Compound & Space group & System & Theory & Result \\
\hline
tetragonal Ti₂Ta₂NbCo₅ & P4/mmm, #123 & biaxial ε∥ = +3%, (110) plane & PBEsol & unit cell dimension a 2.800 Å; unit-cell parameter c 17.17 Å; density ρ 10.46 g/cc; mean nearest-neighbor separation 2.531 Å; minimum first-shell distance around Co 2.451 Å; εzz (z normal to the (110) plane) -4.394 % \\
TiSi3C4 & P3m1 & - & PBEsol & unit cell dimension a 3.135 Å; unit-cell parameter c 10.31 Å; density ρ 3.410 g/cc; mean nearest-neighbor separation 1.901 Å \\
WTiO4 & Pmn21 & at 8 GPa & r²SCAN & unit cell dimension a 2.829 Å; b-axis lattice constant 9.441 Å; unit-cell parameter c 4.735 Å; density ρ 7.764 g/cc; mean nearest-neighbor separation 1.927 Å; minimum first-shell distance around O 1.888 Å \\
monoclinic ordered W₀.₅Mo₀.₅STe & Cm, #8 & - & r2SCAN+D3(BJ) & unit cell dimension a 14.00 Å; b-axis lattice constant 3.360 Å; unit-cell parameter c 5.776 Å; density ρ 7.472 g/cc; mean nearest-neighbor separation 2.502 Å; lattice parameter β (conventional cell) 101.5 deg \\
hexagonal PtAg & P-6m2, #187 & uniaxial strain ε = +2.25% along [0001] & PBEsol & unit cell dimension a 2.744 Å; unit-cell parameter c 4.861 Å; density ρ 15.88 g/cc; mean nearest-neighbor separation 2.744 Å; minimum first-shell distance around Pt 2.744 Å; d_max from Pt to its first coordination shell 2.901 Å \\
trigonal Ta₃Cr₈Al & P3m1, #156 & - & PBE & unit cell dimension a 4.858 Å; unit-cell parameter c 7.993 Å \\
trigonal ordered Ta₁.₅Nb₁.₅RuC₂ & P-3m1, #164 & - & PBE & unit cell dimension a 3.127 Å; unit-cell parameter c 18.59 Å; density ρ 11.31 g/cc; mean nearest-neighbor separation 2.280 Å; minimum first-shell distance around Ru 2.750 Å; d_max from Ru to its first coordination shell 3.127 Å \\
tetragonal ordered Sr₀.₅Ba₀.₅ZrO₃ & P4/mmm, #123 & - & r²SCAN & unit cell dimension a 4.178 Å; unit-cell parameter c 8.356 Å; density ρ 5.731 g/cc; mean nearest-neighbor separation 2.253 Å; minimum first-shell distance around Ba 2.954 Å; d_max from Ba to its first coordination shell 2.992 Å \\
monoclinic Ti₂TaNb₂N₅ & C2/m, #12 & biaxial ε∥ = +2%, (010) plane & PBEsol & unit cell dimension a 10.33 Å; b-axis lattice constant 2.993 Å; unit-cell parameter c 7.673 Å; density ρ 8.586 g/cc; mean nearest-neighbor separation 2.141 Å; minimum first-shell distance around Ti 2.115 Å \\
hexagonal SrScCu₁₀ & P6/mmm, #191 & under 16 GPa pressure & PBE & unit cell dimension a 4.847 Å; unit-cell parameter c 7.929 Å; density ρ 7.906 g/cc; mean nearest-neighbor separation 2.476 Å; minimum first-shell distance around Cu 2.401 Å; d_max from Cu to its first coordination shell 2.452 Å \\
Ga4Te2SeS & P3m1 & P3m1 order with 25% unlike pairs & PBE+D3(BJ) & unit cell dimension a 3.893 Å; unit-cell parameter c 16.09 Å; density ρ 5.074 g/cc; mean nearest-neighbor separation 2.496 Å \\
BaSrTa2O6 & Amm2 & at 4 GPa & PBE & unit cell dimension a 7.740 Å; b-axis lattice constant 3.163 Å; unit-cell parameter c 10.87 Å; density ρ 8.519 g/cc; mean nearest-neighbor separation 2.168 Å; minimum first-shell distance around O 2.008 Å \\